DFT results

When a phosphorus-for-oxygen substitution (PO) in O1-nickel(IV) oxide (1 in every 18 substituted) is calculated with SOGGA (remark: doubtful), the net spin moment of the cell is 0.246 μB and the largest spin moment on one atom is 0.045 μB.

When a sulfur-for-phosphorus substitution (SP) in SmRu<sub>2</sub>P<sub>2</sub> (samarium ruthenium phosphide) (I4/mmm) (25% S substitution) is calculated with HSE06, the net spin moment of the cell is 12.15 μB and the largest spin moment on one atom is 5.845 μB.

We ran r²SCAN on a vanadium-for-molybdenum substitution in Br<sub>5</sub>MoORb<sub>2</sub> (I4mm) (1 in every 4 substituted) and found that its net spin moment of the cell is 3 μB and its largest spin moment on one atom is 0.477 μB.

We ran HSE12 on an indium-for-iron substitution (InFe) (6-fold site) in Fe<sub>3</sub>O<sub>4</sub> (ferrosoferric oxide) (I4<sub>1</sub>/amd) (1 in every 12 substituted) and found that its net spin moment of the cell is 51 μB and its largest spin moment on one atom is 4.242 μB.

We ran r2SCAN+rVV10 on an iron-for-zinc substitution (FeZn) (site 1 of 3) in ordered Hg<sub>0.4</sub>Zn<sub>0.6</sub>Se (Cm) (1 in every 9 substituted) and found that its net spin moment of the cell is 4.086 μB and its largest spin moment on one atom is 3.444 μB.

We ran LDA on an iron-for-molybdenum substitution (FeMo) (next to 4 Mo and 4 W) in ordered W<sub>0.25</sub>Mo<sub>0.75</sub> (Fm-3m) (16.7% Fe substitution) (remark: doubtful: the moment doesn't fit the electron count, so bands are partly filled on this k-mesh) and found that its net spin moment of the cell is 1.823 μB and its largest spin moment on one atom is 1.824 μB.

When Bi substituting for S in BeCd3S4 (P-43m) (1 in 16) is calculated with r²SCAN, the net spin moment of the cell is 1 μB and the largest spin moment on one atom is 0.198 μB.

We ran WC on S substituting for Cl in Cs4HClBr2 (P2/m) (1 in 4) and found that its net spin moment of the cell is 1 μB and its largest spin moment on one atom is 0.647 μB.

When a neutral Nb vacancy (4-fold site) in MgTiNb2O8 (C2) (24-atom cell) is calculated with r²SCAN, the net spin moment of the cell is 5 μB.

When a cobalt-for-lithium substitution (CoLi) in K<sub>2</sub>LiSb (potassium lithium antimonide) (Cmcm) (1 in every 8 substituted) is calculated with r²SCAN, the net spin moment of the cell is 2 μB and the largest spin moment on one atom is 1.962 μB.

When a tellurium-for-chlorine substitution (TeCl) (2-fold site) in BrCl<sub>2</sub>OTa (C2/m) (1 in every 12 substituted) is calculated with rVV10, the net spin moment of the cell is 1 μB and the largest spin moment on one atom is 0.563 μB.

When a lutetium-for-tantalum substitution (LuTa) in wolframite-type scandium orthotantalate (25% Lu substitution) is calculated with GAM, the net spin moment of the cell is 2 μB and the largest spin moment on one atom is 0.469 μB.

We ran r2SCAN+rVV10 on a neutral antimony vacancy defect (VSb) (site 3 of 3) in ordered AlAs<sub>0.25</sub>Sb<sub>0.75</sub> (I-42m) (32-atom supercell) (remark: doubtful) and found that its net spin moment of the cell is 0.333 μB and its largest spin moment on one atom is 0.052 μB.

When an antimony-for-tellurium substitution (SbTe) in CsAcTe<sub>2</sub> (cesium actinium telluride) (R-3m) (7.14% Sb substitution) is calculated with PBEsol, the net spin moment of the cell is 1 μB and the largest spin moment on one atom is 0.444 μB.

We ran r2SCAN0 on a vanadium-for-titanium substitution (site 1 of 3) in Ge<sub>2</sub>Pt<sub>5</sub>Si<sub>3</sub>Ti<sub>5</sub> (Imm2) (1 in every 10 substituted) and found that its net spin moment of the cell is 1 μB and its largest spin moment on one atom is 1.526 μB.

When a gallium-for-silicon substitution (GaSi) in BaCa<sub>2</sub>MgO<sub>8</sub>Si<sub>2</sub> (P-3) (1 in every 6 substituted) is calculated with r²SCAN, the net spin moment of the cell is 1 μB and the largest spin moment on one atom is 0.367 μB.

We ran BEEF-vdW on a germanium-for-sulfur substitution (GeS) in 1T-hafnium(IV) sulfide (P-3m1) (5.56% Ge substitution) (remark: doubtful) and found that its net spin moment of the cell is 1.999 μB and its largest spin moment on one atom is 0.491 μB.

We ran BLYP on a chlorine-for-oxygen substitution (ClO) in RbAgO<sub>2</sub> (rubidium silver oxide) (Cmcm) (1 in every 16 substituted) and found that its net spin moment of the cell is 1.001 μB and its largest spin moment on one atom is 0.333 μB.

We ran PBEsol on a cadmium-for-silver substitution (CdAg) in Cs<sub>2</sub>AgNbS<sub>4</sub> (cesium silver niobium sulfide) (P-1) (1 in every 4 substituted) (remark: doubtful: it relaxed to a cell whose proportions differ from the given one's by over 8%) and found that its net spin moment of the cell is 1 μB and its largest spin moment on one atom is 0.277 μB.

We ran r²SCAN on W substituting for Cd in stannite Cu2CdSiTe4 (I-42m) (1 in 4) (remark: doubtful: the moment doesn't fit the electron count, so bands are partly filled on this k-mesh) and found that its net spin moment of the cell is 1.852 μB and its largest spin moment on one atom is 1.068 μB.

When a neutral manganese vacancy defect (VMn) in MnZrO<sub>3</sub> (manganese zirconium oxide) (R3c) (40-atom supercell) is calculated with r²SCAN, the net spin moment of the cell is 3 μB and the largest spin moment on one atom is 4.473 μB.

When a germanium-for-vanadium substitution (Ge<sub>V</sub>) in Ca<sub>3</sub>V<sub>2</sub>O<sub>8</sub> (tricalcium divanadate) (C2/m) (1 in every 8 substituted) is calculated with AK13, the net spin moment of the cell is 1 μB and the largest spin moment on one atom is 0.696 μB.

When In<sub>4</sub>NO<sub>7</sub>Sr<sub>2</sub> (P1) (dopants far apart) is calculated with PBEsol+SOC, the net spin moment of the cell is 1.999 μB, the largest spin moment on one atom is 0.514 μB and the largest orbital moment on one atom, in size is 0.008 μB.

When a gallium-for-magnesium substitution (GaMg) in akimotoite (magnesium metasilicate) (R-3) (1 in every 14 substituted) is calculated with r2SCAN+rVV10 (remark: doubtful: the cell isn't fully relaxed), the net spin moment of the cell is 1 μB and the largest spin moment on one atom is 0.254 μB.